compound; system; functional; result
third transition state in the aqueous cleavage of the Si-H bond of Si(SiH3)F2-H (a cluster model of silicon) by HF2⁻ with NH4⁺; "3 further explicit waters, etchant at 1 mol/L, its parts already together, associative path; at this point: Si-H breaks and H transfer"; ωB97M-V/SMD//B3LYP-D4; "Wiberg bond index (WBI) for the Si-H bond to the departing group 0.40; IAO charge on the central Si atom 1.56 e; IAO charge q(H) of the leaving atom -0.28 e"
intermediate in the aqueous oxidation of the Si-H bond of Si(OSiH3)(SiH3)2-H (a cluster model of silicon's native oxide) by H2O2 with F⁻; "3 further explicit waters, etchant at 1 mol/L, its parts already together, multistep oxidation; at this point: adduct"; ωB97M-V/SMD//B3LYP-D4; "Wiberg bond index (WBI) for the Si-H bond to the departing group 0.89; IAO charge on the central Si atom 0.68 e; IAO charge q(H) of the leaving atom -0.16 e"
the second transition state in the aqueous oxidation of the Si-H bond of Si(OH)3-H by ClO⁻; "3 further explicit waters, etchant at 1 mol/L, multistep oxidation; at this point: H-O forms, Si-H breaks and O-Cl breaks"; ωB97M-V/SMD//B3LYP-D4; "Wiberg bond index (WBI) for the Si-H bond to the departing group 0.56; IAO charge on the central Si atom 1.69 e; IAO charge q(H) of the leaving atom -0.21 e"
first transition state in the aqueous cleavage of the Si-H bond of SiH2(NH2)-H (a cluster model of hydrogen-rich nitride or polysilazane) by HF; "3 further explicit waters, etchant at 1 mol/L, associative path; at this point: Si-F forms"; ωB97M-V/SMD//B3LYP-D4; "Wiberg bond index (WBI) for the Si-H bond to the departing group 0.95; IAO charge on the central Si atom 0.95 e; IAO charge q(H) of the leaving atom -0.14 e; forming-bond Si–F Wiberg index 0.10"
the first intermediate in the aqueous oxidation of the Si-H bond of Si(SiH3)2(OH)-H (a cluster model of silicon) by peracetic acid with HF; "3 further explicit waters, etchant at 1 mol/L, its parts already together, multistep oxidation; at this point: adduct"; ωB97M-V/SMD//B3LYP-D4; "Wiberg bond index (WBI) for the Si-H bond to the departing group 0.90; IAO charge on the central Si atom 0.66 e; IAO charge q(H) of the leaving atom -0.15 e"
third intermediate in the aqueous cleavage of the Si-H bond of SiF3-H by HF2⁻ with NH4⁺; "3 further explicit waters, etchant at 1 mol/L, its parts already together, associative path; at this point: adduct"; ωB97M-V/SMD//B3LYP-D4; "Wiberg bond index (WBI) for the Si-H bond to the departing group 0.84; IAO charge on the central Si atom 1.80 e; IAO charge q(H) of the leaving atom -0.23 e"
intermediate in the aqueous cleavage of the Si-H bond of SiH(GeH3)(OH)-H (a cluster model of SiGe) by HF2⁻; "3 further explicit waters, etchant at 1 mol/L, associative path; at this point: adduct"; ωB97M-V/SMD//B3LYP-D4; "Wiberg bond index (WBI) for the Si-H bond to the departing group 0.90; IAO charge on the central Si atom 0.95 e; IAO charge q(H) of the leaving atom -0.20 e; Wiberg bond index of the newly formed Si–F bond 0.37"